| formula | symmetry | system | theory | remark | result |
|---|---|---|---|---|---|
| ordered Sn0.25Ge0.5Si0.25 | I-42d, no. 122 | temperature: 600 K | r2SCAN | - | lattice thermal conductivity along the a axis 14 W/(m·K); lattice thermal conductivity along the b axis 14 W/(m·K); lattice thermal conductivity along [001] 12 W/(m·K) |
| Pt5AlP | P4/mmm, no. 123 | hole carriers | r2SCAN + SOC | The undoped crystal's own electrons and holes change the coefficient by 10 μV/K or more up to 10²⁰ per cm³ at 300 K, up to 10²¹ at 600 K and up to 10²¹ at 900 K, and the second set's often at heavier doping and lower temperature too. Those values, of which some even have their sign reversed, hang on the overlap, and on giving electrons and holes the same relaxation time. r2SCAN can close a real gap. HSE06 gives these bands no gap | Seebeck coefficient at 900 K and a carrier concentration of 1e+18 cm⁻³ -4 μV/K; Seebeck coefficient at 900 K and a carrier concentration of 1e+19 cm⁻³ -4 μV/K; Seebeck coefficient at 900 K and a carrier concentration of 1e+20 cm⁻³ -3 μV/K; Seebeck coefficient at 900 K and a carrier concentration of 1e+21 cm⁻³ 7 μV/K |
| Pb7SnTe8 | Fm-3m, no. 225 | Sn 3d5/2 photoelectron line | HSE06 | - | electron binding energy with the valence band edge E_v taken as zero 483.07 eV |
| BiMn2O2(PO4) | Pnma, no. 62 | - | r2SCAN+U | - | root mean square displacement (RMSD) of Bi along the crystallographic a axis at 298 K 0.084 Å; rms displacement u_rms of Bi along [010] at T = 298 K 0.083 Å; rms thermal displacement of Bi atoms parallel to c at 298 K 0.087 Å; root mean square displacement (RMSD) of Mn along the crystallographic a axis at 298 K 0.102 Å; rms displacement u_rms of Mn along [010] at T = 298 K 0.090 Å; rms thermal displacement of Mn atoms parallel to c at 298 K 0.080 Å |
| CsPrCdTe3 | Cmcm | - | r2SCAN+rVV10 | without LO-TO splitting | ω_max(Γ) 163 1/cm |
| BaMg2InGa | I4mm, no. 107 | - | r2SCAN | - | plasma frequency 4.6 eV; rms electron speed at E_F 0.74 ×10⁶ m/s; total DOS at the Fermi level (both spins) 0.41 per eV per atom; total e–ph coupling constant 0.33; transport electron-phonon coupling constant 0.32; phonon energy ħω where cumulative λ_tr(ω) reaches λ_tr/2 11 meV |
| CaMo2O7 | P21, no. 4 | - | r2SCAN | signs depend on the cell's orientation | r61 (electronic contribution) 0.20 pm/V; r43 (electronic contribution) -0.01 pm/V; r12 (electronic contribution) 0.19 pm/V; r63 (electronic contribution) -0.05 pm/V; r22 (electronic contribution) 0.03 pm/V; r41 (electronic contribution) -0.06 pm/V |
| LuAu4 | I4/m, no. 87 | - | r2SCAN | - | maximum phonon energy 18 meV |